Computed values

Compound; Symmetry; Case; Functional; Remark; Result; measured
Ag3Y2Ba; P4/mmm; (110) slab, 5.2 Å film; r2SCAN+rVV10; doubtful: it includes the strain energy of another functional's geometry; specific surface energy 0.94 J m⁻²; -
CaLaPd2As2; P-3m1; -; vdW-DF3-opt1; -; N(E) within ~0.2 eV of E_F 0.305 states/eV per atom; -
In2Te3; Cm; -; DFT-PBEsol; -; "cell parameter a 7.532 Å; unit cell dimension b 13.08 Å; lattice parameter c 4.360 Å"; -
Zn4Mg6Sr; P-6m2; lead incorporated on the magnesium sublattice (Pb(Mg)) (12-fold site), 1 in 18; DFT (r2SCAN); -; N(E) within ~0.4 eV of E_F 0.341 states/eV per atom; -
β-DyH2; -; (110) slab, 3.7 Å film; DFT-PBEsol; -; specific surface energy 1.06 J m⁻²; -
CaAlAsO; P63mc; (11-20) surface, 3.9 Å film; DFT (LDA); -; E_vac − E_CBM 2.66 eV; -
GaMn2Ge; I4mm; (100) slab, 4.1 Å film; DFT-PBEsol; doubtful; "N(E) within ~0.2 eV of E_F 0.631 states/eV per atom; spin polarization near E_F -23.10 %; largest atomic spin magnetic moment 3.389 μ_B"; -
Au6Sn2Bi; C2/c; Sb substituting for Bi, 1 in 4; hybrid DFT (HSE06); -; N(E) within ~0.4 eV of E_F 0.315 states/eV per atom; -
α-quartz GeO2; -; vanadium incorporated on the germanium sublattice, 1 in 9; hybrid DFT (HSE06); -; substitution energy -2.29 eV; -
Ga2Zn2Mn3; C2/m; -; DFT-PBEsol; -; "N(E) within ~0.4 eV of E_F 0.708 states/eV per atom; spin polarization near E_F -19.62 %; largest atomic spin magnetic moment 2.808 μ_B"; -
ZnRhRuV; F-43m; molybdenum incorporated on the vanadium sublattice (Mo(V)), 1 in 8; optB86b-vdW; doubtful: it includes the strain energy of another functional's geometry; substitution energy 1.15 eV; -
Ir2SrSi2; P4/nmm; (100) slab, 4.1 Å film; MACE-MPA-0 (machine-learned potential); -; specific surface energy 1.26 J m⁻²; -
Al2In2PSb3; Cm; (010) slab, 4.4 Å film; HSEsol; -; calculated energy band gap 2.06 eV; -
CdHg3ZnTe5; Cm; neutral Te vacancy (site 4 of 5), 30-atom cell; hybrid DFT (HSE06); -; "calculated largest eigenvalue gap in the neighborhood of the Fermi level 0.756 eV; calculated energy gap between occupied and unoccupied states 0.756 eV"; -
ZnIr4Fe; -; (110) slab, about 8 Å thick; PBEsol+DMFT; not the ground state; "largest long-lived d-shell local moment in the paramagnetic state 2.192 μ_B; largest instantaneous d-shell magnetic moment 2.598 μ_B"; -
AgCsBr2; P4/nmm; (001) slab, 10.1 Å film; DFT (r2SCAN); -; ionization potential (IP) 5.39 eV; -
PdPt4MgSb; P4/mmm; neutral missing platinum atom (v(Pt)), 28-atom cell, from the pure elements; hybrid DFT (HSE06); doubtful: it includes the strain energy of another functional's geometry; formation energy 1.64 eV; -
Ni2Co; Immm; (001) slab, 3.7 Å film; hybrid DFT (HSE06); -; calculated energy band gap 0.00 eV; -
ReSrBa2O6; C2/m; (010) slab, 11.9 Å film; r2SCAN+D3(BJ); -; vacuum work function 2.54 eV; -
Ta2O5; Cmmm; -; v2-sregTM; -; "calculated largest eigenvalue gap in the neighborhood of the Fermi level 2.353 eV; calculated energy gap between occupied and unoccupied states 2.353 eV"; Ta2O5 (phase not stated): band gap 4.0 eV (n-type)
ScCa2O3; Immm; (001) slab, 9.9 Å film; DFT (r2SCAN); -; N(E) within ~0.2 eV of E_F 0.276 states/eV per atom; -
Nb2GaN; P63/mmc; (10-10) surface, 10.8 Å film; DFT (r2SCAN); doubtful: it includes the strain energy of another functional's geometry; specific surface energy 2.41 J m⁻²; -
TbAl3B4O12; R32; -; mBEEF; -; largest atomic spin magnetic moment 5.818 μ_B; -
A15 V3Ir; Pm-3n; Zn substituting for Ir, 1 in 8; SevenNet-0 (machine-learned potential); -; substitution energy 1.54 eV; -